Computed values

Q: What does DFT (r2SCAN) give for Al<sub>2</sub>BaO<sub>14</sub>P<sub>4</sub> (#2)?
A: The specific heat at constant volume at 298 K is 0.598 J/(g K).

Q: What does DFT (r2SCAN) give for ZnCN2 (I-42d)?
A: The specific heat at constant volume at 298 K is 0.624 J/(g K).